[DFT (PBEsol)] trigonal ZnCuLuAs2 [#156], neutral native copper interstitial (Cu_i), relative to the pure elements, supercell of 30 atoms: ΔE_f = 1.25 eV
[HSE06 hybrid DFT] orthorhombic Mo2Nb2TaSi10 [#69], neutral tantalum on the niobium site (Ta_Nb), relative to the pure elements, supercell of 45 atoms (remark: doubtful: it includes the strain energy of another functional's geometry): ΔE_f = 0.19 eV